MnVFeSi [Pmm2], 2/2 SL | PBEsol (remark: doubtful) | mean distance from Fe to its 8 nearest neighbours 2.452 Å
LaTaFeSn2 [Cmmm], 2 + 2 superlattice | r2SCAN | mean distance from Fe to its 8 nearest neighbours 2.879 Å
Sc<sub>6</sub>Ru<sub>4</sub>FeCo [Pmmm], 1/1 SL | PBEsol | mean distance from Fe to its 8 nearest neighbours 2.745 Å